Q: What does r²SCAN+rVV10 give for Mn1 Nb1 S4 (C2/m)?
A: The C44 is 32.6 GPa, the C55 is 25.4 GPa, the C66 is 22.4 GPa, the C15 is -5.0 GPa, the C25 is -3.7 GPa and the C35 is -25.8 GPa.